* reaction Ru(PhEt)(chd)* → Ru(PhEt)* + chd* on Ru(10-15), PhEt: ethylbenzene, chd: 1,3-cyclohexadiene: rev-vdW-DF2 (remark: this method missed its lab check) TS energy vs. gas-phase reactant -5.01 eV